DFT results

DFT-r2SCAN run on monoclinic HfO2 [P21/c], Sc on Hf's site next to interstitial Cu, charge 0 finished: atoms-in-molecules (AIM) charge of one oxygen atom 3.2 Å from the defect's center = -1.36 e, average partial charge from Bader analysis of 2 hafnium atoms 3.4 Å away from the defect center = 2.64 e, atoms-in-molecules (AIM) charge of one oxygen atom 3.6 Å from the defect's center = -1.37 e, atoms-in-molecules (AIM) charge of one hafnium atom 3.7 Å from the defect's center = 2.61 e, atoms-in-molecules (AIM) charge of one hafnium atom 3.9 Å from the defect's center = 2.66 e, atoms-in-molecules (AIM) charge of one oxygen atom 5.4 Å from the defect's center = -1.35 e